Computed values

DFT-r2SCAN predicts that the pure-edge Lomer dislocation with b = a/2⟨110⟩ in Ga1 Sb1 (F-43m, no. 216) (Burgers vector 1/2⟨110⟩, line along ⟨110⟩, glide plane (001), core structure: 5/7 ring, dipole array with cores 22 Å apart) (remark: not checked against measurements; the cell has little or no gap, so it may not be converged; depends a little on where the elastic correction puts the line; the crystal between the cell's cores is strongly sheared) has a core energy (core radius b, mean of the Ga and Sb cores) of 0.138 eV/Å. r2SCAN+rVV10 gives the reaction O-H* + MoCl5 → O-MoCl4* + HCl on low-cristobalite SiO2(101) carrying 4.9 single (non-geminal) silanols per nm² (lateral cell area: 1.63 nm²) a length of the new Mo-O bond in the product of 1.79 Å. DD-r2SCAN gives a Ga_In center in Ga1 In1 O4 Zn1 (P2/m, no. 10) (cations ordered, energetically most favourable configuration at each charge) (remark: not checked against measurements) a lowest principal value of the elastic dipole (positive if it expands the crystal) (charge 0) of -12.0 eV, a middle principal value of the elastic dipole (positive if it expands the crystal) (charge 0) of -11.3 eV and a highest principal value of the elastic dipole (positive if it expands the crystal) (charge 0) of -4.6 eV. DFT-HSE06 gives a vacancy of O next to a vacancy of O in HfO2 (Pca21) (charge -1, spin 1/2, on the O site with 4 Hf at a mean 2.18 Å and the O site with 4 Hf at a mean 2.18 Å, about C1 symmetry, nucleus: Hf with 5 O at 2.10 to 2.23 Å, with the most spin) (remark: this charge is never the stable one; the electron may be partly the host's own) a net spin on the atom (in its Voronoi cell) of 0.274 electrons, a net s spin on the atom (in its PAW sphere) of 0.001 electrons, a net p spin on the atom (in its PAW sphere) of 0.004 electrons and a net d spin on the atom (in its PAW sphere) of 0.182 electrons. HSE06 (relaxed in HSE06) predicts that an O vacancy occupied by two H in amorphous Ga-Zn oxide with Ga:Zn = 1:1 (averaged over sites) (remark: a learned potential made the glass; not checked against measurements; the RPA puts such levels lower in energy) has a transition level below conduction band (+2/0) of 0.05 eV and a transition level below conduction band (+2/0, after any downhill hop at each charge) of 0.16 eV. DFT-r2SCAN predicts that an O atom (bonded to 2 Ga and 1 Zn; 3.08 Å from the defect) at interstitial H (charge +1; as a hydroxyl; nearest metals Ga at 2.3 Å, Zn at 2.7 Å, In at 2.7 Å, Ga at 2.9 Å and In at 2.9 Å) in non-crystalline In–Ga–Zn oxide with [In]:[Ga]:[Zn] = 1:3:2 (remark: not checked against measurements; a learned potential made the glass; without the cell's charged background, about 0.2 eV higher per unit of positive charge; with the core hole its sign may differ) has an initial-state O 1s binding-energy shift (relative to its element's mean in the defect-free film) of 0.10 eV and an initial-state O 1s binding-energy shift (relative to the same atom without the defect) of 0.15 eV. optB86b-vdW gives a parallel bilayer of HfSe2 on ZrSe2 midway between AbC AbC and AbC BcA stacking (atomic planes listed from the bottom, A/B/C for anions, layers strained to share one in-plane unit cell) (remark: not checked against measurements; sensitive to the choice of valence shells) an energy relative to AbC AbC stacking of 32.70 meV per unit cell and an interlayer spacing between the facing atomic planes of 3.179 Å. ωB97M-V//ωB97X-D3(BJ) predicts that F-atom loss on electron ionization of gaseous YF2 (products: YF⁺ + F + 2 e⁻) (remark: not checked against measurements) has a thermochemical threshold energy at 0 K of 12.86 eV. r2SCAN-D4//PBE0-D3(BJ) gives the gas-phase reaction Cu(hfac)(NMe3) → Cu(hfac) + NMe3 (hfac: hexafluoroacetylacetonato) (remark: this method missed its lab check) a bond dissociation enthalpy at 298 K of 159.2 kJ/mol. CCSD(T)//ωB97X-D3(BJ) gives Cl atom loss from gaseous IrCl(CO) to form Ir(CO) (remark: not checked against measurements) a bond dissociation energy at 0 K of 3.29 eV. rev-vdW-DF2 gives SiH3N(CH3)2 on Si-terminated hexagonal MoSi2(10-11) a shortest bond from adsorbate N to surface Si of 2.19 Å, a C-N bond length within the adsorbate of 1.49 Å, a N-Si bond length within the adsorbate of 1.81 Å and a longest Si-H bond length within the adsorbate of 1.50 Å. HSE06 on r2SCAN geometries gives the metal with the most spin at interstitial H (charge 0; with one electron trapped on metals) in Ga2O3 (amorphous) (remark: not checked against measurements; a learned potential made the glass; this method's Ga and In couplings were 30 to 70% too small in two measured radicals; the isotropic part lacks core polarization; such forms are almost never the stable ones; some sites may ionize in a larger cell) an isotropic ⁶⁹Ga hyperfine coupling (mean over 4 sites where that is Ga) of 2858 MHz, an isotropic ⁶⁹Ga hyperfine coupling (lowest of 4 sites where that is Ga) of 2513 MHz, an isotropic ⁶⁹Ga hyperfine coupling (highest of 4 sites where that is Ga) of 3325 MHz and a scatter (1σ) of the isotropic ⁶⁹Ga hyperfine coupling (over 4 sites where that is Ga) of 350 MHz.